Computed values

Crystal; Symmetry; System; Functional; Remark; Result
N adatom on Ir(111) precovered with 3.9 NH per nm²; -; 1.03 nm² cell; r2SCAN+rVV10//rev-vdW-DF2; "the same calculation in rev-vdW-DF2 missed its lab check on clean surfaces; the layer rearranges into a lower form than its reference; the search may have missed a lower arrangement of the layer"; "formation energy w.r.t. NH3(g) + H2(g) 0.82 eV; ΔΔE_ads vs. clean surface (positive = weaker binding) 0.30 eV"
gaseous WO(NH2)2; -; name: diamidooxotungsten; ωB97M-V//ωB97X-D3(BJ); -; ΔE for cation relaxation from the neutral equilibrium structure -0.08 eV
W_Ti point defect 1.3 Å beneath the Al-terminated (110) surface of γ-TiAl; -; indices of the four-atom cell; RPBE on rescaled rev-vdW-DF2 geometries; the same calculation in rev-vdW-DF2 missed its lab check on pure metals; "substitution energy of W for Ti relative to bulk W and bulk Ti 0.68 eV; energy change on moving the impurity to this site from an equivalent site 4.2 Å below the surface 0.02 eV"
quartz (silicon(IV) oxide); P3221; Re_Si, net spin 1 μB at charge +2 and 2 μB at charge +1; HISS; this method missed its lab check; "(2+/+) CTL above the VBM 1.94 eV; (2+/+) CTL below the CBM 7.04 eV"
aqueous cleavage of the Si-O bond of Si(OH)-O at a corner of the cube Si8O12, whose other corners bear H (a cluster model of SiO2) by HF; -; 3 further explicit waters, etchant at 1 mol/L, associative path; ωB97M-V/SMD//B3LYP-D4; this method missed its lab check; "electronic energy ΔE of the prereaction complex referenced to the free reactants -35.0 kJ mol⁻¹; electronic energy of the Si–F bond-forming first transition state with respect to the separated reactants -47.1 kJ mol⁻¹; ΔEel(separated reactants → intermediate adduct) -50.3 kJ mol⁻¹; electronic energy ΔEel of the second TS (H transfer with rupture of the Si–O bond) referenced to the infinitely separated reactants 3.7 kJ mol⁻¹; electronic energy ΔE of the product complex referenced to the free reactants -43.3 kJ mol⁻¹"
clean Ru(0001) surface; -; full inhibitor layer of 2,2,6,6-tetramethyl-3,5-heptanedione (enol) (bound by Hthd → C11H19O2* + ½ H2), 1.57 nm² cell, 1.9 molecules per nm²; r2SCAN+rVV10; -; workfunction 3.29 eV
M-phase (P21/c) ZrO2 (011) film with 8 layers of metal ions and vacuum on both sides; -; bare; r2SCAN+rVV10; not checked against measurements; "mean cation–O bond length for 2-coordinate O at the surface 1.98 Å; average Bader charge of surface O_2c -1.21 e; mean cation–O bond length for 3-coordinate O at the surface 2.14 Å; average Bader charge of surface O_3c -1.33 e"
HfO2 in the amorphous state; -; one H2 molecule, at one cell's lowest site, centred 2.14 Å from the nearest atom of the undisturbed glass, closest contact H to O 2.08 Å; r2SCAN on r2SCAN+rVV10 geometries; "not checked against measurements; a learned potential made the glass; bonds of the glass change; for the intact gas, which may also react with the glass"; energy of solution from the gas phase (negative if energetically favourable) 0.34 eV
an isolated pair of neutral Cu and Tc atoms; -; lowest electronic state found, head-on collision, by centre-of-mass energy; scalar-relativistic PBE0; not checked against measurements; "turning-point distance for a collision energy of 1 eV 1.837 Å; turning-point distance for a collision energy of 3 eV 1.725 Å; turning-point distance for a collision energy of 10 eV 1.528 Å; turning-point distance for a collision energy of 30 eV 1.294 Å; turning-point distance for a collision energy of 100 eV 1.036 Å; turning-point distance for a collision energy of 300 eV 0.813 Å"
interstitial O at the asymmetric 104° grain boundary (2 -3 5)/(-1 0 -1) in MnP-type NiSi; -; site ranked 2 of 156 from the most stable by a learned potential, 0.79 solute atoms per nm²; PBEsol; "not checked against measurements; may depend on the cell's size"; ΔE_seg relative to the lowest-energy bulk site in NiSi (negative values favor segregation) -2.63 eV
atomic F adsorbed on bare Cu2O(111); -; coverage 0.81 per nm²; rev-vdW-DF2//r2SCAN+rVV10; "not checked against measurements; the gap nearly closes, so it's sensitive to the cell and method; distant slab atoms move, so it may depend on the cell's size; the surface is metastable, as it has a lower form"; "energy of adsorption, negative when adsorption is favorable -4.06 eV; adsorption energy using one-half the total energy of free F2 as the zero -2.88 eV"
wurtzite AlN doped with 4.17% Nd on the cation sites; -; stress-free, one quasi-random Al46Nd2N48 cell; r2SCAN+rVV10; -; "Bader charge of Al (average) 2.50 e; Bader charge of Nd (average) 1.85 e; Bader charge of N (average) -2.47 e"